Calculated properties

crystal	system	functional	remark	a_iso (139La, atom with the most spin, q = +5) [MHz]
an O vacancy with added S near the interface of amorphous La2O3 on amorphous SiO2	1.8 Å into the amorphous La2O3 from interface 1	DFT-HSE06	one site in one model; the defect moves or rebonds away from this site; its depth differs with its charge; this method missed its lab check	164.1